Simulation summary

| Formula | Case | Functional | Remark | N 1s BE (vs. Si VBM, calibrated to one measured peak) [eV] |
|---|---|---|---|---|
| Si(001) with an overlayer of HfO2 | added N atom (bonded to 3 Si at 1.83 to 1.86 Å; 1.0 Å into the Si from the interface) at a Si dangling bond (backed by three Si) with N in place of the Si (charge 0; 1.0 Å into the Si from the interface) in a stack | r2SCAN ΔSCF on HSE06 geometries | atoms' shifts narrowly missed their lab check; one small model of the interface | 397.30 |